Compound	Space group	Method	Result
Ag<sub>3</sub>Au<sub>5</sub>	Cmmm	r²SCAN	interband imaginary permittivity ε″ at 0.5 eV 44; interband imaginary permittivity ε″ at 0.75 eV 18; interband imaginary permittivity ε″ at 1 eV 9.8; interband imaginary permittivity ε″ at 1.25 eV 4.8; interband imaginary permittivity ε″ at 1.5 eV 2.9; interband imaginary permittivity ε″ at 2 eV 1.3
ZrNiP	P63/mmc	r²SCAN	interband imaginary permittivity ε″ at 3 eV 13; interband imaginary permittivity ε″ at 5 eV 12
CrMn<sub>2</sub>Co	P4/mmm	r²SCAN	interband imaginary permittivity ε″ at 3 eV 21; interband imaginary permittivity ε″ at 5 eV 8.7
CaRh2Zn3	P6/mmm	r²SCAN	interband imaginary permittivity ε″ at 0.5 eV 57; interband imaginary permittivity ε″ at 0.75 eV 40; interband imaginary permittivity ε″ at 1 eV 28; interband imaginary permittivity ε″ at 1.25 eV 23; interband imaginary permittivity ε″ at 1.5 eV 23; interband imaginary permittivity ε″ at 2 eV 14
Ca<sub>2</sub>LaRu	Cmcm	r2SCAN+rVV10	interband imaginary permittivity ε″ at 0.5 eV 34; interband imaginary permittivity ε″ at 0.75 eV 28; interband imaginary permittivity ε″ at 1 eV 26; interband imaginary permittivity ε″ at 1.25 eV 27; interband imaginary permittivity ε″ at 1.5 eV 25; interband imaginary permittivity ε″ at 2 eV 16
Pd5BiAs	P4/mmm	r²SCAN	interband imaginary permittivity ε″ at 3 eV 13; interband imaginary permittivity ε″ at 5 eV 6.3
ScTi<sub>2</sub>AlN	P4/mmm	r²SCAN	interband imaginary permittivity ε″ at 0.5 eV 22; interband imaginary permittivity ε″ at 0.75 eV 23; interband imaginary permittivity ε″ at 1 eV 18; interband imaginary permittivity ε″ at 1.25 eV 16; interband imaginary permittivity ε″ at 1.5 eV 13; interband imaginary permittivity ε″ at 2 eV 20
Pd<sub>2</sub>ZnAl	Fm-3m	r²SCAN	interband imaginary permittivity ε″ at 3 eV 4.7; interband imaginary permittivity ε″ at 5 eV 7.3